{"formula": "GaHf6N3", "sg": "P21/m", "case": "(100) surface", "xc": "DFT-r2SCAN", "work function [eV]": 3.87}
{"formula": "ZrCu4Cd", "sg": "F-43m", "case": "(311) surface", "xc": "DFT-r2SCAN", "surface energy [J/m²]": 1.80}
{"formula": "rhombohedral Ba₂CaCu₂Si₂", "sg": "R3̄m", "xc": "r2SCAN+rVV10", "remark": "the magnetic order is undecided", "largest atomic moment [μB]": 0.05, "magnetisation [T]": 0.05, "size of the spin polarisation at Fermi level [%]": 26}
{"formula": "monoclinic Cd₁₄GeSe₁₆", "sg": "Cm", "xc": "r2SCAN+rVV10", "formation energy [eV per atom]": -0.65}
{"formula": "trigonal Ra₃(AsO₄)₂", "sg": "P3̄", "xc": "r2SCAN, of the electrons alone, at long wavelengths", "birefringence": 0.012, "refractive index": 1.639}
{"formula": "monoclinic In₃SbSe₃", "sg": "Pm", "xc": "DFT-HSE06", "calculated band gap [eV]": 1.39}
{"formula": "Ti4Nb2Re4Hg3", "sg": "I4/mmm", "xc": "DFT-r2SCAN", "net magnetic moment [μB per atom]": 0.00}
{"formula": "trigonal ThHf₂N₃", "sg": "P3̄m1", "xc": "DFT-r2SCAN", "formation energy [eV per atom]": -1.84}
{"formula": "K8Na7RuC16", "sg": "Pm", "xc": "r2SCAN0", "net magnetic moment [μB per atom]": 0.00}
{"formula": "hexagonal ordered Rb₀.₅Na₀.₅LuO₂", "sg": "P6̄m2", "xc": "DFT-r2SCAN", "bulk modulus [GPa]": 95}
{"formula": "monoclinic AgBeGaTe₃", "sg": "Cm", "xc": "DFT-HSE06", "calculated band gap [eV]": 1.23}
{"formula": "B2 TiOs", "sg": "Pm-3m", "xc": "DFT-r2SCAN", "density [g/cm³]": 13.49, "states at Fermi level [per eV per atom]": 0.164}
{"formula": "tetragonal Cs₂MgSnSe₄", "sg": "I4̄2m", "xc": "r2SCAN+rVV10", "shear modulus [GPa]": 13, "Young's modulus [GPa]": 33}
{"formula": "tetragonal SiOS₃", "sg": "I4̄", "case": "N incorporated on the O sublattice", "xc": "r2SCAN+rVV10, against HSE06's band edges", "defect's donor level, below the conduction-band bottom [eV]": 2.75, "defect's acceptor level, above the valence-band top [eV]": 1.18, "defect's deepest level, from the nearer band edge [eV]": 1.18, "peak energy of the acceptor's emission [eV]": 2.28, "defect's classical barrier to capture [eV]": 4.13}
{"formula": "tetragonal Mn₈SnC₄", "sg": "I4/m", "xc": "DFT-r2SCAN", "mean surface energy of the equilibrium shape [J/m²]": 1.55, "share of the equilibrium shape on its main form of face [%]": 41, "flatness of the equilibrium shape": 1, "elongation of the equilibrium shape": 1.07, "sphericity of the equilibrium shape": 0.94, "formation energy of a 5 nm particle [eV per atom]": 0.104}
{"formula": "tetragonal WIr₄Bi", "sg": "I4/mmm", "xc": "DFT-r2SCAN", "bulk modulus [GPa]": 105}